Simulation summary

HSE06 predicts that substitutional chlorine on the sulfur site (ClS) (site 2 of 2) in a sheet of NiCuS4 (1-in-24 replacement) has a density of states within about 0.4 eV of the Fermi level of 0.277 states/eV per atom. PBEsol gives a neutral silver-on-palladium antisite (AgPd) in Ca2Pd3Ag (No. 166) (24 atoms per supercell) a density of states within about 0.4 eV of the Fermi level of 0.403 states/eV per atom. PBEsol+DMFT predicts that Re substituting for Mn in Heusler Co2MnGa (Fm-3m) (12.5% Re) has a largest lasting moment of a d shell in the paramagnet of 3.392 μB and a largest instantaneous moment of a d shell of 3.582 μB. HSE06+D3(BJ) gives a neutral Se vacancy (site 2 of 5) in In5Ga3Te3Se5 (P1) (32-atom cell, from the pure elements) (remark: doubtful: it includes the strain energy of another functional's geometry) a formation energy of 3.06 eV. PET-OMat-S (machine-learned potential) gives substitutional silver on the zinc site (AgZn) in kesterite-type copper zinc tin sulfide (1-in-4 replacement) a substitution energy of 1.39 eV. DD-r2SCANH gives substitutional antimony on the silicon site (SbSi) in tetragonal silicon disulfide (No. 122) (1-in-8 replacement) (remark: doubtful) a net spin moment of the cell of 0.500 μB and a largest spin moment on one atom of 0.070 μB. HSE06 gives CrTi2MoN4 (P3m1) (remark: doubtful: it includes the strain energy of another functional's geometry) a formation energy of -0.79 eV per atom. r2SCAN predicts that Tl substituting for Hg (site 2 of 2) in Hg2SnSiAs4 (I-4) (1 in 8) has a substitution energy of 0.41 eV. BLYP gives TaW2 (No. 194) (remark: doubtful: it includes the strain energy of another functional's geometry) a formation energy of 0.09 eV per atom. HSE06 predicts that Cu2Ag7 (P-31m) has a volume of 16.6 Å³ per atom. r2SCAN gives the BaPdZn2(001) surface (No. 63) (15.1 Å thin film) a mean distance to the nearest neighbour of 2.700 Å, a distance between the film's outermost nuclei of 13.90 Å and a shortest distance between two atoms of 2.501 Å. MS0 gives substitutional strontium on the barium site (SrBa) in Ba2Ti5O9 (No. 123) (1-in-4 replacement) a density of states within about 0.4 eV of the Fermi level of 0.308 states/eV per atom. PET-OMAD-S (machine-learned potential) predicts that Na2CdBrCl3 (No. 38) has a formation energy of -1.50 eV per atom. r2SCAN gives substitutional aluminum on the molybdenum site (Al(Mo)) (next to 4 Se and 2 Te) in a sheet of Mo2VSe5Te (1-in-6 replacement) (remark: doubtful) a work function of 5.38 eV. HSE06 gives the TiVO4(001) surface (No. 12) (6.2 Å thin film) an ionization potential of 7.64 eV. r2SCAN predicts that substitutional tungsten on the molybdenum site (WMo) (site 3 of 3) in Nb6Mo5Ge (No. 12) (1-in-10 replacement) has a lattice constant a of 7.896 Å, a lattice constant b of 13.65 Å, a lattice constant c of 4.540 Å, a mean distance from the doped site to its 14 nearest neighbours of 2.976 Å and a change in volume per atom of 0.088 %. PET-OMat-S (machine-learned potential) gives Ca4PdAu2Ag (R-3m) (remark: without LO-TO splitting) a highest zone-center phonon frequency of 199 cm⁻¹. PET-OMat-S (machine-learned potential) gives V4Au2CN (P-3m1) a volume of 12.5 Å³ per atom. r2SCAN predicts that the (110) surface of Sc3Rh (Pnma) (7.8 Å film) has a density of states within about 0.2 eV of the Fermi level of 1.285 states/eV per atom. PBEsol gives Cs4RuO4 (No. 87) (remark: not the ground state; without LO-TO splitting) a highest zone-center phonon frequency of 668 cm⁻¹. PBEsol predicts that substitutional cadmium on the zirconium site (CdZr) in m-zirconium dioxide (1-in-8 replacement) has a net spin moment of the cell of 2 μB and a largest spin moment on one atom of 0.383 μB. PET-OMat-S (machine-learned potential) gives a neutral Zn-on-Au antisite (next to 1 Zn) in Ba6PtAu2Zn (R3) (30-atom cell, from the pure elements) a formation energy of 1.26 eV. DD-PBE0 predicts that Sn2OF2 (No. 12) has a theoretical widest gap near the Fermi level of 3.624 eV and a theoretical gap between filled and empty levels of 3.624 eV. WC gives a (10-10) slab of Ti2Sn (approximately 8 Å thick, with Si on the outermost Sn sites) a net magnetic moment of 0.14 μB per atom. PBEsol predicts that HfZrCu3 (No. 63) has a lowest optical phonon at the zone centre (negative if imaginary) of 52.83 cm⁻¹. PET-OMat-S (machine-learned potential) gives the (10-10) surface of BaIrRh2In4 (R-3m) (5.2 Å film) a surface energy of 0.80 J/m². PBEsol predicts that a neutral tin vacancy (VSn) (site 2 of 3) in La2Ag3CuSn4 (No. 115) (30 atoms per supercell) has a mean outward shift of the defect site's first shell of neighbours of -0.842 Å and a largest shift of a host atom of 0.861 Å. rigid-ion Morse (force field) predicts that the calcium titanium oxide(10-11) surface (No. 148) (4.4 Å thin film) has a surface energy of 1.29 J/m². PET-OMAD-S (machine-learned potential) predicts that substitutional lutetium on the scandium site (LuSc) in LaScTiIr2 (No. 119) (1-in-5 replacement) has a substitution energy of 0.41 eV. HSE06 predicts that Li6Ac2As3P (Cm) has a volume of 20.0 Å³ per atom. r2SCAN predicts that the cubic barium disilicide(001) surface (8.3 Å thin film) has a work function of 3.17 eV. In the lab, bulk V5Si3 (I4/mcm) shows a band gap of 0 eV (metallic, no gap). HSEsol predicts that the tetragonal pentavanadium trisilicide(101) surface (10.4 Å thin film) has a theoretical band gap of 0.00 eV.